Calculated properties

m-hafnium oxide, nitrogen interstitial, net magnetization 1 μB (q = 0), 0 μB (q = -1) | HISS (remark: the host also self-traps holes; such barriers missed their lab check, and real ones can be far lower) | ΔE$_{b}$ for hole capture, q = -1 (classical, from potential energy curves along the configuration coordinate) 0.57 eV | E$_{b}$ (Marcus), hole capture, q = -1 0.28 eV
β-Si3N4 in P63/m, Zn on Si's site, net spin 1 μB at charge +1 and 2 μB at charge 0 | hybrid DFT (HSE06) (remark: the spin is unsure; a lower electronic state was found; one vibration describes it poorly; such barriers missed their lab check, and real ones can be far lower) | ΔE$_{b}$ for electron capture, q = +1 (classical, from potential energy curves along the configuration coordinate) 1.27 eV
α-quartz SiO2 in P3221, interstitial Pt, net spin 0 μB at charge +2 and 1 μB at charge +1 | DD-r2SCAN (remark: a lower electronic state was found; such barriers missed their lab check, and real ones can be far lower) | ΔE$_{b}$ for hole capture, q = +1 (classical, from potential energy curves along the configuration coordinate) 0.95 eV | E$_{b}$ (Marcus), hole capture, q = +1 0.37 eV